DFT results

With DD-RSH-CAM, we obtain for Mn at the Al position in Al3InP4 in P-43m (alloy with ordered site occupancies) a closest manganese–phosphorus distance, charge state +1 of 2.48 Å, a displacement of Mn from the lattice site in charge state +1 of 0.00 Å, a closest manganese–phosphorus distance, charge state 0 of 2.49 Å, a displacement of Mn from the lattice site in charge state 0 of 0.01 Å, a closest manganese–phosphorus distance, charge state -1 of 2.49 Å and a displacement of Mn from the lattice site in charge state -1 of 0.00 Å.